Simulation summary

According to r2SCAN on HSE06 geometries, the point defect B(Si) in alpha-quartz silica (No. 154) (charge 0, spin 1/2, about C1 symmetry, nucleus: Si with 4 O at 1.60 to 1.66 Å, 1.66 Å from the atom with the most spin) (remark: the isotropic part lacks core polarization) has an isotropic ²⁹Si hyperfine coupling a of 41.4 MHz and an axial ²⁹Si hyperfine coupling b (A∥ = a + 2b) of -0.75 MHz.
At the DD-PBE0 on HSE06 geometries level, the point defect Fe(Si) in diamond cubic silicon (No. 227) (charge 0, spin 2, about Cs symmetry, nucleus: Si with 3 Si at 2.34 to 2.35 Å and 1 Fe at 2.39 Å, 2.39 Å from the atom with the most spin) (remark: the isotropic part lacks core polarization) shows an isotropic ²⁹Si hyperfine coupling a of -9.12 MHz and an axial ²⁹Si hyperfine coupling b (A∥ = a + 2b) of -4.19 MHz.
According to DD-PBE0 on HSE06 geometries, the B(C)-B(C) complex in 4H-silicon carbide (No. 186) (4H polytype, charge -1, spin 1/2, on the quasi-cubic site of C and the quasi-cubic site of C, about Cs symmetry, nucleus: Si with 3 C at 1.89 to 1.91 Å and 1 B at 1.92 Å, 1.92 Å from the atom with the most spin, mean of 2 alike) (remark: the isotropic part lacks core polarization) has an isotropic ²⁹Si hyperfine coupling a of 13.3 MHz and an axial ²⁹Si hyperfine coupling b (A∥ = a + 2b) of 0.32 MHz.
At the r2SCAN on HSE06 geometries level, Ga on Si's site in β-Si3N4 (P63/m) (charge 0, spin 1/2, about Cs symmetry, nucleus: Si with 4 N at 1.68 to 1.76 Å, 3.48 Å from the atom with the most spin, mean of 2 alike) (remark: the isotropic part lacks core polarization) shows an isotropic ²⁹Si hyperfine coupling a of 5.23 MHz and an axial ²⁹Si hyperfine coupling b (A∥ = a + 2b) of -0.35 MHz.